Crystal; Case; Theory; Remark; Result
an isolated pair of neutral Na and Cu atoms; lowest electronic state found, relative to the separate atoms; scalar-relativistic MP2; "not checked against measurements; less sure, as one determinant describes the pair poorly"; pair potential V(r) at r = 1.1 Å 30.38 eV
bromine–osmium neutral-atom pair in isolation; lowest-energy state found, with respect to the isolated atoms; scalar-relativistic Hartree-Fock; not checked against measurements; "pair potential V(r) at r = 0.35 Å 9075.4 eV; pair potential V(r) at r = 0.4 Å 6224.5 eV; pair potential V(r) at r = 0.45 Å 4395.1 eV; pair potential V(r) at r = 0.5 Å 3141.1 eV; pair potential V(r) at r = 0.6 Å 1642.9 eV; pair potential V(r) at r = 0.7 Å 925.6 eV"
phosphorus–potassium neutral-atom pair in isolation; lowest-energy state found, with respect to the isolated atoms; scalar-relativistic LDA; not checked against measurements; "pair potential V(r) at r = 1.6 Å 5.638 eV; pair potential V(r) at r = 1.8 Å 2.335 eV; pair potential V(r) at r = 2 Å 0.831 eV; pair potential V(r) at r = 2.2 Å -0.232 eV; pair potential V(r) at r = 2.4 Å -0.972 eV; pair potential V(r) at r = 2.6 Å -1.394 eV"
lanthanum–gold neutral-atom pair in isolation; lowest-energy state found, with respect to the isolated atoms; scalar-relativistic ωB97M-V; not checked against measurements; "pair potential V(r) at r = 0.4 Å 9278.3 eV; pair potential V(r) at r = 0.45 Å 6492.0 eV; pair potential V(r) at r = 0.5 Å 4695.7 eV; pair potential V(r) at r = 0.6 Å 2596.3 eV; pair potential V(r) at r = 0.7 Å 1491.6 eV; pair potential V(r) at r = 0.8 Å 900.2 eV"
bromine–xenon neutral-atom pair in isolation; lowest-energy state found, with respect to the isolated atoms; scalar-relativistic ωB97M-V; not checked against measurements; "pair potential V(r) at r = 0.3 Å 11009.2 eV; pair potential V(r) at r = 0.35 Å 7517.3 eV; pair potential V(r) at r = 0.4 Å 5208.1 eV; pair potential V(r) at r = 0.45 Å 3686.9 eV; pair potential V(r) at r = 0.5 Å 2704.8 eV; pair potential V(r) at r = 0.6 Å 1566.3 eV"
aluminum–ruthenium neutral-atom pair in isolation; lowest-energy state found, with respect to the isolated atoms; scalar-relativistic ωB97M-V; not checked against measurements; "pair potential V(r) at r = 0.2 Å 10433.1 eV; pair potential V(r) at r = 0.25 Å 6393.9 eV; pair potential V(r) at r = 0.3 Å 4181.5 eV; pair potential V(r) at r = 0.35 Å 2896.2 eV; pair potential V(r) at r = 0.4 Å 2083.5 eV; pair potential V(r) at r = 0.45 Å 1502.0 eV"
hydrogen–rhenium neutral-atom pair in isolation; lowest-energy state found, with respect to the isolated atoms; scalar-relativistic PBE0; not checked against measurements; "pair potential V(r) at r = 0.07 Å 8175.0 eV; pair potential V(r) at r = 0.1 Å 4657.3 eV; pair potential V(r) at r = 0.125 Å 3190.2 eV; pair potential V(r) at r = 0.15 Å 2286.2 eV; pair potential V(r) at r = 0.2 Å 1272.0 eV; pair potential V(r) at r = 0.25 Å 771.9 eV"
an isolated pair of neutral Sb and Ir atoms; lowest electronic state found, relative to the separate atoms; scalar-relativistic LDA; "not checked against measurements; lacks spin-orbit coupling, which matters here"; "pair potential V(r) at r = 1.8 Å 1.798 eV; pair potential V(r) at r = 2 Å -3.536 eV; pair potential V(r) at r = 2.2 Å -5.033 eV"
oxygen–niobium neutral-atom pair in isolation; lowest-energy state found, with respect to the isolated atoms; scalar-relativistic ωB97M-V; not checked against measurements; "pair potential V(r) at r = 1 Å 34.06 eV; pair potential V(r) at r = 1.1 Å 16.35 eV; pair potential V(r) at r = 1.2 Å 5.752 eV; pair potential V(r) at r = 1.3 Å -0.665 eV; pair potential V(r) at r = 1.4 Å -4.442 eV"
manganese–hafnium neutral-atom pair in isolation; lowest-energy state found, with respect to the isolated atoms; scalar-relativistic CCSD(T); "not checked against measurements; lacks spin-orbit coupling, which matters here"; "pair potential V(r) at r = 1 Å 119.5 eV; pair potential V(r) at r = 1.1 Å 70.20 eV; pair potential V(r) at r = 1.2 Å 40.88 eV; pair potential V(r) at r = 2 Å 0.216 eV"
aluminum–silicon neutral-atom pair in isolation; lowest-energy state found, with respect to the isolated atoms; scalar-relativistic r²SCAN; not checked against measurements; "pair potential V(r) at r = 0.9 Å 71.92 eV; pair potential V(r) at r = 1 Å 49.03 eV; pair potential V(r) at r = 1.1 Å 34.33 eV; pair potential V(r) at r = 1.2 Å 24.32 eV; pair potential V(r) at r = 1.3 Å 17.07 eV; pair potential V(r) at r = 1.4 Å 11.42 eV"
zirconium–bismuth neutral-atom pair in isolation; lowest-energy state found, with respect to the isolated atoms; scalar-relativistic ωB97M-V; not checked against measurements; "pair potential V(r) at r = 0.35 Å 11118.2 eV; pair potential V(r) at r = 0.4 Å 7656.2 eV; pair potential V(r) at r = 0.45 Å 5363.6 eV; pair potential V(r) at r = 0.5 Å 3849.4 eV; pair potential V(r) at r = 0.6 Å 2133.9 eV; pair potential V(r) at r = 0.7 Å 1257.0 eV"